Simulation summary

| crystal | functional | remark | log₁₀(k1/s⁻¹), forward step, per site with θ = 1 for each adsorbed reactant, T = 200 °C | log₁₀(k1/s⁻¹), forward step, per site with θ = 1 for each adsorbed reactant, T = 300 °C | log₁₀(k1/s⁻¹), forward step, per site with θ = 1 for each adsorbed reactant, T = 400 °C |
|---|---|---|---|---|---|
| Langmuir–Hinshelwood step Al(CH3)3I* + MoI3* → Al(CH3)2I* + Mo(CH3)I3* on Mo(110) | harmonic transition-state theory on RPBE//rev-vdW-DF2 | an adsorbate has partly split; a pose with a barely broken bond is lower; a bond is so stretched that an adsorbate may be little more than its pieces; close to its periodic image, so may depend on the cell's size; the barrier may be far too high, as the path may not begin at the reactant's lowest pose; only an estimate, as no saddle converged; a reactant or product has no intact minimum | 3.9 | 5.3 | 6.4 |